RPBE//rev-vdW-DF2 predicts that the reaction Cu(Me-amd)* → Cu* + Me-amd* on Al-terminated θ-CuAl2(001) precovered with 2.7 CH3CH(CH2)CH3 per nm² (1.46 nm² cell, Me-amd: N,N'-dimethylacetamidinate) (remark: the surface itself rearranges; the saddle has no imaginary mode on a rigid slab; the search may have missed a lower arrangement of the layer) has an E_TS − E_IS, with the adsorbed reactant as initial state of 0.35 eV.